DFT results

Na₂LaInPb₄ [I4/mmm, #139] by r2SCAN+rVV10 → bulk modulus 37 GPa
PaV2Si2C [P4/mmm], (101) surface by DFT (PBEsol) → surface energy 2.4 J/m²
Dy₂Pt₂O₇ pyrochlore by r2SCAN meta-GGA → shear modulus G 104 GPa, E-modulus 270 GPa
KSb(PO₄)₂ [R-3, #148] by DD-r2SCANH with spin-orbit coupling → DD-r2SCANH minimum direct gap minus fundamental gap 0.19 eV
emplectite BiCuS₂(015) slab by r2SCAN+rVV10 → surface energy 0.5 J/m²
BaTi₄O₃N₃ [I4/mmm, #139] by r2SCAN meta-GGA → magnetic moment 0.0 μ_B/atom
GeSi₇ [R3m, #160] by r2SCAN meta-GGA → formation energy from the elements 0.0 eV per atom
K₄Bi₂Si₂O₇(CO₃)₂ [R-3m, #166] by r2SCAN+rVV10 → mean atomic volume 15 Å3/atom
LiAgRe₂O₈ [I-4, #82] by r2SCAN meta-GGA → mean atomic volume 13 Å3/atom
CaIrO₃ [C2/m, #12] by r2SCAN meta-GGA → formation energy from the elements -1.8 eV per atom
Li₂Ni₂(SO₄)₃ [Cc, #9] by r2SCAN+U → max. atomic moment 1.73 μ_B, saturation magnetization 0.00 T, energy of the lowest non-ferromagnetic order relative to the ferromagnetic state -4.7 meV per magnetic atom
Zn₃In₂F₈ [C2/m, #12] by r2SCAN+rVV10 → bulk modulus 23 GPa
SrIr₃GaAl₂ [P4/nmm, #129] by r2SCAN+rVV10 → shear modulus G 56 GPa, E-modulus 133 GPa
Rh₃Pt₃Sn₂Bi₄ [P-3m1, #164], neutral point defect V_Pt, Pt-rich by r2SCAN+rVV10 → defect formation energy 0.1 eV
Ba₉Sc₂Si₆O₂₄ [R-3, #148] by HSE06 hybrid DFT → computed smallest valence-to-conduction band separation at the same k-point 6.42 eV
K₃Mn₂H₂Cl₅(001) slab [Immm, #71], against: CdTe by band alignment (HSE06, as a correction to r2SCAN+rVV10) → E_CBM − E_CBM(CdTe) for the most stable facet in HSE06 3.80 eV, hole barrier height Φ_h from CdTe (HSE06, most stable facet) -1.00 eV, HSE06 limiting barrier height for carriers from CdTe -1.00 eV